Simulation summary

keutschite (Cu2AgAsS4) was studied in rev-vdW-DF2 (remark: without LO-TO splitting), where its highest Γ-point phonon frequency equals 311 1/cm.
Pb3HgSe3Te [No. 160] (at 2 GPa) was studied in PET-OMAD-S (machine-learned potential) (remark: without LO-TO splitting), where its highest Γ-point phonon frequency equals 152 1/cm.
TlLa2RbSe4 [No. 187] was studied in DFT (PBEsol) (remark: without LO-TO splitting), where its highest Γ-point phonon frequency equals 186 1/cm.
Ga3AlPt4Ge4 [No. 215] (+2% uniaxial strain along [001], other dimensions held) was studied in CHGNet 0.3.0 (machine-learned potential) (remark: without LO-TO splitting), where its highest Γ-point phonon frequency equals 189 1/cm.